Calculated properties

the gas-phase dissociative electron attachment e⁻ + nPr → C2H5 + CH2⁻ (parent molecule: propyl radical) was studied in r²SCAN-D4//ωB97X-D3(BJ) (remark: not checked against measurements), where its 0 K thermochemical limit for the reaction equals 3.40 eV.
Within rev-vdW-DF2, D0a Cu3Al is found to have an energy difference E(Fm-3m) − E(this phase) of 0.024 eV per atom.